When a substitutionally disordered alloy of Ge₀.₂₅Sn₀.₇₅S in Pnma, orthorhombic is calculated with DFT-HSE06, the gaps to the conduction edge at other points (Γ) is 1.56 eV, the gaps to the conduction edge at other points (near k = (0, 0.38, 0.22)) is 1.60 eV and the gaps to the conduction edge at other points (near k = (0, 0.48, 0.09)) is 1.66 eV. We ran DFT-HSE06 on a substitutionally disordered alloy of BaY₁.₅La₀.₅PdO₅ in P4/mbm, tetragonal and found that its gaps to the conduction edge at other points (R) is 4.01 eV, its gaps to the conduction edge at other points (near k = (0.18, 0.18, 0.42)) is 4.07 eV, its gaps to the conduction edge at other points (A) is 4.11 eV, its gaps to the conduction edge at other points (Γ) is 4.28 eV and its gaps to the conduction edge at other points (M) is 4.35 eV. When a substitutionally disordered alloy of MoSe₁.₈₅₇O₀.₁₄₃ in R3m, rhombohedral is calculated with DFT-HSE06, the gaps to the conduction edge at other points (near k = (0.33, 0.33, 0.25)) is 1.50 eV. When a substitutionally disordered alloy of SnS₀.₃₇₅Se₀.₆₂₅ in Pnma, orthorhombic is calculated with DFT-HSE06, the gaps to the conduction edge at other points (Γ) is 1.34 eV, the gaps to the conduction edge at other points (near k = (0, 0.49, 0.12)) is 1.40 eV and the gaps to the conduction edge at other points (near k = (0, 0, 0.16)) is 1.49 eV. When a substitutionally disordered alloy of SrW₀.₂₅Mo₀.₇₅O₄ in I4₁/a, tetragonal is calculated with DFT-HSE06, the gaps to the conduction edge at other points (near k = (0.36, 0.54, 0)) is 5.57 eV. We ran DFT-HSE06 on a substitutionally disordered alloy of HgSe₀.₃₈₁Te₀.₆₁₉ in P3₂21, trigonal and found that its gaps to the conduction edge at other points (M) is 1.30 eV. We ran DFT-HSE06 on a substitutionally disordered alloy of CuAlTe₁.₇₉₂S₀.₂₀₈ in I-42d, tetragonal and found that its gaps to the conduction edge at other points (near k = (0.06, 0, 1)) is 2.27 eV and its gaps to the conduction edge at other points (zone-boundary point k = (0.5, 0.5, 0)) is 2.39 eV. We ran DFT-HSE06 on a random alloy of In0.246Ga0.754P in F-43m and found that its gaps to the conduction edge at other points (L) is 2.40 eV and its gaps to the conduction edge at other points (near k = (0.39, 0.39, 0.39)) is 2.46 eV. We ran DFT-HSE06 on a substitutionally disordered alloy of Ge₀.₈₈₉Sn₀.₁₁₁ in Fd-3m, cubic and found that its gaps to the conduction edge at other points (L) is 0.62 eV. We ran DFT-HSE06 on a substitutionally disordered alloy of SrAg₀.₅Cu₀.₅As in P6₃/mmc, hexagonal and found that its gaps to the conduction edge at other points (M) is 0.83 eV. We ran DFT-HSE06 on a substitutionally disordered alloy of CuAl₀.₃₇₅Ga₀.₆₂₅Te₂ in I-42d, tetragonal and found that its gaps to the conduction edge at other points (zone-boundary point k = (0.5, 0.5, 0)) is 1.74 eV and its gaps to the conduction edge at other points (near k = (0.06, 0, 1)) is 1.88 eV. When a random alloy of Lu0.125Bi0.875VO4 in I41/amd is calculated with DFT-HSE06, the gaps to the conduction edge at other points (Γ) is 4.21 eV.